Simulation summary

At the ωB97M-V//ωB97X-D3(BJ) level, the ionizing collision of an electron with a free WBr5 molecule producing WBr4 + Br⁺ + 2e (remark: not checked against measurements) shows a thermochemical threshold at 0 K of 13.52 eV.